Calculated properties

According to r2SCAN and r2SCAN+rVV10, CuCd2GaTe4 (space group I-42m) has a refractive index for light polarized perpendicular to the c axis of 3.086 and a refractive index nc (E ∥ c) of 3.054.